Simulation summary

Formula  Case  Theory  Remark  Result
GeF → Ge + F (gas phase)  -  r2SCAN-D4//ωB97X-D3(BJ)  not checked against measurements; an atom's spin-orbit lowering may be too small  bond dissociation energy at 0 K 5.33 eV
aqueous-phase attack of the HF2⁻ ion that cleaves the Si–N bond of Si(NH2)2F-NHSiH3 (a cluster representing silicon nitride)  6 further explicit waters, etchant at 1 mol/L, associative path  PBE0-D3(BJ)/SMD//B3LYP-D4  this method missed its lab check  Gibbs energy of the reactant complex relative to the separated reactants (25 °C) 20.4 kJ/mol; Gibbs energy of the first transition state relative to the separated reactants (Si-F forms, 25 °C) 39.0 kJ/mol; Gibbs energy of the first intermediate relative to the separated reactants (adduct, 25 °C) -27.4 kJ/mol; Gibbs energy of the second intermediate relative to the separated reactants (adduct, 25 °C) 16.0 kJ/mol; Gibbs energy of the third transition state relative to the separated reactants (H transfer, 25 °C) 19.2 kJ/mol; Gibbs energy of the third intermediate relative to the separated reactants (adduct, 25 °C) 2.9 kJ/mol
reaction MoCp(CO)2(NO)* → Mo(CO)2(NO)* + (Cp)* on Mo(110) precovered with 1.1 (Cp) per nm²  1.75 nm² cell  harmonic transition-state theory on RPBE//rev-vdW-DF2  it may split as it lands; DFT didn't follow the whole path; may be too fast, as any rise to the separated fragments isn't counted  log10 of the forward rate constant in s⁻¹ (200 °C) -15.8; log10 of the forward rate constant in s⁻¹ (300 °C) -10.7; log10 of the forward rate constant in s⁻¹ (400 °C) -7.0
B2 CaHg  r2SCAN structure  HSE  -  ballistic conductance per area (across the (001) plane) 0.623 ×10¹⁵ S/m²; ballistic conductance per area (across the (110) plane) 0.742 ×10¹⁵ S/m²; ballistic conductance per area (across the (111) plane) 0.810 ×10¹⁵ S/m²